DFT results

## silicon (111) surface, initially bare with a (2×2) adatom and rest-atom structure, with 5.2 × 10¹⁴ F atoms/cm² adsorbed, removal of one surface atom as SiF2(g), in-plane supercell area: 1.53 nm2
rev-vdW-DF2//r²SCAN+rVV10 results
remark: not checked against measurements; a rebuilt layer, which a real surface needn't reach; an upper bound
minimum removal energy over the sites sampled, any ligands coming from the surface: 2.43 eV

## Cu(100) + 7.9 F/nm² (adsorbed on the bare surface), removal of one surface atom as CuF(g), in-plane supercell area: 1.01 nm2
rev-vdW-DF2//r²SCAN+rVV10 results
remark: not checked against measurements; an upper bound
minimum removal energy over the sites sampled, any ligands coming from the surface: 3.12 eV

## HCl-dosed hydroxylated m-ZrO2(001), 7.5 bridging OH/nm² before dosing and 1.9 HCl/nm² adsorbed, removal of one surface atom as H2O(g), in-plane supercell area: 1.07 nm2
HSE06//r²SCAN+rVV10 results
remark: not checked against measurements; an upper bound
minimum removal energy over the sites sampled, any ligands coming from the surface: 1.33 eV

## bare TiO2-terminated tetragonal SrTiO3(001) after adsorption of 5.0 HCl per nm², removal of one surface atom as H2O(g), in-plane supercell area: 1.21 nm2
RPBE//r²SCAN+rVV10 results
remark: not checked against measurements; a rebuilt layer, which a real surface needn't reach; an upper bound
minimum removal energy over the sites sampled, any ligands coming from the surface: 0.65 eV

## Ge(110) with a full top-site H termination (one H per top Ge atom) after adsorbing 2.2 HCl per nm², removal of one surface atom as GeH3(g), in-plane supercell area: 1.36 nm2
RPBE//r²SCAN+rVV10 results
remark: not checked against measurements; a rebuilt layer, which a real surface needn't reach; an upper bound
minimum removal energy over the sites sampled, any ligands coming from the surface: 2.54 eV

## (2×1)-reconstructed Si0.5Ge0.5(100) surface with every dimer atom capped by a single H, after adsorbing 6.5 × 10¹⁴ O atoms/cm², removal of one surface atom as Ge(g), in-plane supercell area: 1.23 nm2
HSE06//r²SCAN+rVV10 results
remark: not checked against measurements; a rebuilt layer, which a real surface needn't reach; an upper bound; one random arrangement of the alloy
minimum removal energy over the sites sampled, any ligands coming from the surface: 5.70 eV

## 4H-SiC(000-1), with one H on each top C atom, after adsorbing 6.1 HF per nm², removal of one surface atom as CF4(g), 0.98 nm² cell
RPBE//r²SCAN+rVV10 results
remark: not checked against measurements; a rebuilt layer, which a real surface needn't reach; an upper bound; on the hexagonally stacked one of this polytype's two terraces
minimum removal energy over the sites sampled, any ligands coming from the surface: 8.85 eV

## initially bare diamond(100), with symmetric dimers (2×1), after adsorbing 4.0 HF per nm², removal of one surface atom as CF4(g), in-plane supercell area: 1.01 nm2
HSE06//r²SCAN+rVV10 results
remark: not checked against measurements; an upper bound; r2SCAN+rVV10's magnetism here may be an artefact
minimum removal energy over the sites sampled, any ligands coming from the surface: 12.82 eV